DFT results

Co₂PtNi intermetallic [Amm2], (100)-plane biaxial strain: -4.5%
functional: r2SCAN
remark: doubtful: the average over energy may be far from the value at the Fermi level itself, and can even change the other way
near-Fermi-level density of states (DOS, window half-width ≈ 0.2 eV): 0.799 states/eV per atom
spin polarization around the Fermi energy: -67.99 %